According to r²SCAN-D4//ωB97X-D3(BJ), gaseous NbEtF4 (name: ethyltetrafluoroniobium) (remark: not checked against measurements) has a vertical ionisation energy (VIE) of 10.34 eV, an adiabatic ionization potential of 9.06 eV, a VEA of 0.68 eV, an adiabatic electron affinity (AEA) of 1.36 eV and an E(neutral) − E(anion) at the anion's equilibrium geometry of 1.79 eV. At the PBEsol on r²SCAN geometries level, the coherent twin boundary with (111) as the twin plane in beryllium telluride [F-43m, cubic] (rotation-type twin) shows an electron potential-energy step across the fault, towards the cation face of -0.023 eV. At the transition-state theory on ωB97M(2)//PBE0-D3(BJ) level, the gas-phase reaction PtMe2(cod) + NH3 → PtMe(NH2)(cod) + CH4 (cod: 1,5-cyclooctadiene) (remark: not checked against measurements; the barrier from the reactants' complex may be much higher) shows a decadic logarithm of the rate per molecule (s⁻¹) at T = 200 °C with 100 Pa of the co-reactant of -15.4, a decadic logarithm of the rate per molecule (s⁻¹) at T = 300 °C with 100 Pa of the co-reactant of -12.3 and a decadic logarithm of the rate per molecule (s⁻¹) at T = 400 °C with 100 Pa of the co-reactant of -10.1. At the HSE06-D3(BJ) on r²SCAN+rVV10 geometries level, a 5-layer stack of WSe2 in AbA BcB AbA BcB CbC stacking (sites lettered from the bottom, anions in capitals) (remark: not checked against measurements) shows a potential step (top vacuum minus bottom vacuum) of -45.4 mV and an out-of-plane 2D polarization (positive upward) of -0.402 pC/m. At the optB88-vdW//rev-vdW-DF2 level, the reaction Mo((CH3)3CN)2(N(CH3)2)(NH3)* → Mo((CH3)3CN)2(N(CH3)2)* + NH3* on Mo/N-terminated β-Mo2N(001) (remark: the same calculation in rev-vdW-DF2 missed its lab check; the program warned about an electronic state; the barrier may be too low, as DFT didn't follow the whole path) shows an activation barrier relative to the adsorbed reactant of 0.16 eV. According to LC-ωPBE-D3(BJ)/SMD//B3LYP-D4, the aqueous cleavage of the Hf-N bond of Hf(NH2)3-NHHf(NH2)3 (a cluster model of a nitrogen-rich nitride of Hf) by F⁻ (explicit solvation by 3 further H2O, 1 mol dm⁻³ etchant, mechanism in which the metal first coordinates the new ligand) (remark: this method missed its lab check; the metal has fewer neighbors than in many solids, so may react far more easily than its film; the metal may hold too few waters; ωB97M-V's barriers on metals are below measured ones; forms with a further bridge, which can be much lower, were left out) has a ΔG‡ at 25 °C (maximum rise in G from the reactants or any prior minimum) of 34.4 kJ/mol and a lg(k/s⁻¹) per bond from Eyring theory at 25 °C and c(etchant) = 1 mol/L of 6.8. At the r²SCAN+rVV10 level, the reaction Si-O + H2O → Si-OH + H-O of one molecule with one Si-O bond in SiOCN glass (H atomic fraction 11%, model stoichiometry Si<sub>40</sub>O<sub>40</sub>N<sub>18</sub>C<sub>10</sub>H<sub>14</sub>) (attack at the Si of one SiO3N1 unit, 1.62 Å bond taken as typical, leaving O shared by 2 Si with a bridging angle of 120°) (remark: the glass is a bond-switching model) shows a calculated zone-center band gap of the bare supercell before adding the molecule of 4.89 eV and a calculated supercell band gap at Γ with the unreacted molecule nearby of 4.91 eV. At the LAK on r²SCAN geometries level, InGaZnO<sub>4</sub>:Al (R3m) at a doping concentration of 4.9×10²⁰ cm⁻³ (4% of Zn replaced) (crystal with separate Ga and Zn layers, neutral dopants in a periodic supercell, undoped r2SCAN lattice parameters, without SOC) (remark: the same calculation in HSE06 missed its lab check) shows a Fermi level with the valence band maximum set to zero of 2.751 eV, an optical band gap widening of 0.776 eV, an optical m* for n-type carriers of 0.360 m₀ and a plasma energy E<sub>p</sub> without background dielectric screening of 1.37 eV.